First-principles data

bixbyite In2O3 [Ia-3, cubic], Co_{In}, S6-symmetric In site, q = +1, 1 unpaired electron(s) / HSE06 / Co–O distance to the 6 nearest O neighbors 1.94 Å / k_stretch(Co–O) for the 6 nearest O atoms 3.6 eV/Å²